gaseous PH2(SH), name: (sulfanyl)phosphine / binary-encounter-Bethe (BEB) theory on Hartree-Fock orbitals with an ωB97M-V threshold (remark: not checked against measurements) / σ_ion (total, electron impact, 10 eV): 0.0208 Å² / σ_ion (total, electron impact, 12 eV): 0.710 Å²